clean (0001) surface of ruthenium, surface Ru atom (bonded to 9 Ru, and to O of the adsorbate; level with the adsorbate-free surface's top heavy atom; one of 2 alike) beside the adsorbed product of the step OMe* → H2C=O* + H* (earlier: OMe is adsorbed alone), areal coverage of 0.99 per square nanometer | PBEsol ΔSCF on r²SCAN+rVV10 geometries (remark: the product may have lower forms) | Fermi-referenced Ru 3d5/2 XPS binding energy calibrated to a single measured peak: 279.83 eV | Ru 3d5/2 chemical shift referenced to the substrate's own Ru 3d5/2 line: -0.16 eV